Q: What does HSE06 hybrid DFT give for As on Al's site in α-Al2O3 [R-3c] (net spin 0 μB at charge +2 and 1 μB at charge +1) (remark: one charge is never the lowest (negative U); such barriers missed their lab check, and real ones can be far lower)?
A: The Marcus capture barrier (electron capture at charge +2) is 0.54 eV, the classical capture barrier from the configuration-coordinate curves (hole capture at charge +1) is 0.76 eV and the Marcus capture barrier (hole capture at charge +1) is 0.49 eV.

Task: estimate the PBEsol on rescaled r2SCAN geometries result for Cl_{i} in titanium disilicide [Cmcm] (Cl2 partial pressure of 1 bar, provided no compound precipitates) (remark: not checked against measurements).
Answer: log10 of the solubility in Cl atoms per host atom (100 °C) -81.4, log10 of the solubility in Cl atoms per host atom (400 °C) -47.5 and log10 of the solubility in Cl atoms per host atom (800 °C) -31.7

Task: estimate the optB88-vdW//rev-vdW-DF2 result for CO* elimination from Rh(acac)(CO)2* to Rh(acac)(CO)* on Rh(211) precovered by 4.5 Si per nm² (1.78 nm² cell, acac: acetylacetonate) (remark: the same calculation in rev-vdW-DF2 missed its lab check on clean surfaces' barriers; it binds differently on the clean surface).
Answer: energy of the transition state less that on the clean surface, both relative to the gas 1.30 eV

Q: What does rev-vdW-DF2 give for solid Ti2(dmae)4(C2H4O2)2 (C2H4O2 has SMILES [O-]CC[O-]) (molecular crystal, space group P-1, 1 formula unit per primitive cell)?
A: The shortest intermolecular Ti-C contact is 4.36 Å.

Task: estimate the r2SCAN+rVV10//rev-vdW-DF2 result for I(ads) on NiSi(111) with Ni/Si termination and 13.0 O(ads) per nm² already present (periodic surface cell of 1.16 square nanometres) (remark: the same calculation in rev-vdW-DF2 missed its lab check on clean surfaces; the surface itself rearranges; the layer rearranges into a lower form than its reference; may include a further rebuilding of the surface).
Answer: adsorption energy (negative if bound) -1.65 eV and change in adsorption energy from the clean surface (positive if weaker) 1.26 eV

Q: What does rev-vdW-DF2 give for the hexagonal MoSi2(10-11) surface (Si-terminated) containing one In-on-Mo point defect at a depth of 2.4 Å (remark: this method missed its lab check on pure metals; metastable, as a structure with a displaced host atom lies over 1 eV lower)?
A: The substitution energy (In taken from gaseous InH3 minus 3/2 H2, Mo returned to solid Mo) is 1.86 eV and the segregation energy (from the like site 4.6 Å deep, negative if this site is favored) is -0.60 eV.

Q: What does HSE06 hybrid DFT give for Mn on Ti's site in anatase TiO2 [I41/amd] (charge +1, spin 2, about Cs symmetry, nucleus: O with 1 Mn at 1.88 Å and 2 Ti at 1.95 to 2.02 Å, 1.88 Å from the atom with the most spin, mean of 2 alike) (remark: a lower, rearranged state exists; a state with opposed spins is lower; the ground state is unsure)?
A: The net p spin on the atom (in its PAW sphere) is 0.056 electrons.

Task: estimate the rev-vdW-DF2 result for the Nb_Si defect in the topmost plane of the Si-terminated (011) surface of IrSi (axis convention b < a < c) (remark: this method missed its lab check on pure metals).
Answer: substitution energy (Nb taken from solid Nb, Si returned to solid Si) 1.34 eV

Q: What does r2SCAN meta-GGA give for an O vacancy with added NH near the a-HfO2/a-In2O3 interface (at a depth of 1.0 Å in amorphous HfO2 from interface 1) (remark: one site in one model; a lower structure may be missing; the passivant doesn't stay bonded at the defect; the defect moves or rebonds away from this site; a nearby site is lower; a lower state of another sort isn't counted; includes a wider rearrangement of the stack; its depth differs with its charge; not checked against measurements)?
A: The binding energy (positive if bound) relative to a free NH radical (Fermi level at the VBM of amorphous In2O3) is 5.69 eV and the binding energy (positive if bound) relative to a free NH radical (Fermi level at mid-gap of amorphous In2O3) is 3.80 eV.

Task: estimate the r2SCAN meta-GGA result for an O atom (bonded to 1 In and 3 Zn; 3.84 Å from the defect) at an O vacancy with one H 3.4 Å away (charge -1; as H on metal; the missing O was bonded to 4 Zn; the metals nearest to the vacant site are In at 1.8 Å, Zn at 1.9 Å, Zn at 1.9 Å, Zn at 2.7 Å and Zn at 3.1 Å) in non-crystalline In-Zn oxide of metal composition In:Zn = 1:3 (remark: such values missed their lab check; a learned potential made the glass; it may ionize in a larger cell; metals trap two of the electrons, and in HSE06 such forms are almost never as stable as charge +1).
Answer: quadrupole coupling C_Q of ¹⁷O 3.02 MHz and field-gradient asymmetry η 0.10

Task: estimate the HISS result for Mn_{Si} in 3C-carborundum [F-43m] (net spin moment: 3 μB for charge 0, 4 μB for charge -1) (remark: the carrier changes its orbital on the way; such barriers missed their lab check, and real ones can be far lower).
Answer: Marcus capture barrier (electron capture at charge 0) 0.34 eV and Marcus capture barrier (hole capture at charge -1) 1.43 eV

Task: estimate the r2SCAN+rVV10 result for the band of the Si-H stretch of SiH bonded to three Ru (one mode per cell) at the reacting site after the step SiH3* → SiH2* + H* (earlier: SiH4 dissociates at its bond to H) on bare Ru(0001) (1.0 nm² cell) (remark: such values missed their lab check in r2SCAN+rVV10; other bonds also changed, which the equation doesn't show; the product may have lower forms).
Answer: harmonic wavenumber 2161 cm-1, anharmonic wavenumber (Morse estimate) 2080 cm-1 and harmonic wavenumber with D in place of H 1557 cm-1